ZrGeO4 in Pmn21 | PBE | electron effective mass 0.38 electron masses
Ga$_5$In$_3$Se$_8$, sheet | LDA | electron effective mass 0.15 electron masses
h-boron nitride, +3.6% shear strain between [1-100] and [11-20] | GFN1-xTB (tight binding) | electron effective mass 0.72 electron masses
SnGeS3Se in P1, -1.5% biaxial strain in the (001) plane | LDA | electron effective mass 0.24 electron masses